Formula; Space group; Method; Volume per atom [Å^3/atom]
CeAcTaN4; Cmcm; r2SCAN meta-GGA; 15